DFT results

- gaseous ZrCl4(AsH3), name: (arsine)tetrachlorozirconium: ωB97M-V//ωB97X-D3(BJ) Zr-centred 4d character of the orbital holding the additional electron in the structurally relaxed anion 70 %, Cl-centred 3p character of the orbital holding the additional electron in the structurally relaxed anion 16 %, share of the attached electron's orbital in the relaxed anion not accounted for by the isolated atoms' occupied shells 10 %, r.m.s. radius of the attached electron's orbital in the geometry-optimised anion 1.7 Å
- gaseous Zr(NMe2)2(OH), name: bis(dimethylamido)(hydroxo)zirconium: ωB97M-V//ωB97X-D3(BJ) Zr-centred 4d character of the orbital holding the additional electron in the structurally relaxed anion 46 %, Zr-centred 5s character of the orbital holding the additional electron in the structurally relaxed anion 40 %, share of the attached electron's orbital in the relaxed anion not accounted for by the isolated atoms' occupied shells 8 %, r.m.s. radius of the attached electron's orbital in the geometry-optimised anion 2.5 Å